First-principles data

Q: What does r2SCAN with HSE06 band edges give for a Zr dopant on a La site in cubic Cu₃La₃Sb₄ (I4̄3d, No. 220) (in the growth that favours it most)?
A: The formation energy with Fermi level at valence band top (charge +1) is 0.39 eV and the formation energy with Fermi level at valence band top (charge 0) is 0.92 eV.

Q: What does r²SCAN give for the monoclinic Bi₂Se₃O₁₀(1 0 0) surface (C2/c, No. 15) (outermost layer O, subsurface O and Bi)?
A: The surface energy is 0.4 J/m2.